compound; space group; theory; bulk modulus B0 [GPa]
TiWAs4; Cm; r2SCAN; 133
MgFe3(PO4)3; P1; r2SCAN+U; 22
SrLaO2(O2); Cm; r2SCAN; 67
La3Al2Sn4; C2/m; r2SCAN; 58
NiRh2InC; P4/mmm; r2SCAN; 223
Zr3RhGa5; P-62m; r2SCAN; 137
gallium sesquitelluride (Ga2Te3); I4_1md; r2SCAN+rVV10; 22
Ag2OF2; C2/m; r2SCAN; 29
Ag6AuSb; P4/mmm; r2SCAN; 99
Ca2MnVO7; Cm; r2SCAN+U; 79
CaPdP; Pmc21; r2SCAN; 89
YMgPt2Ga4; Amm2; r2SCAN; 110
Zn4Ga3Al; C2/m; r2SCAN; 68
CeNiGa; P-62m; r2SCAN; 101
InSn2Se4; I-42d; r2SCAN+rVV10; 37
NaAg4F5; I4/m; r2SCAN; 66
InTi3Se6; R-3; r2SCAN+rVV10; 27
CoGa3; Cmcm; r2SCAN; 112
Ti6CoBi2; P-62m; r2SCAN; 106
CsAu(SeO4)2; C2/m; r2SCAN; 24
Zr2RhZn3; R-3m; r2SCAN; 135
Sc2NiPt; P4/mmm; r2SCAN; 134
Ag3F4; I-42d; r2SCAN; 59
Sn4AsTe3; P4/mmm; r2SCAN+rVV10; 51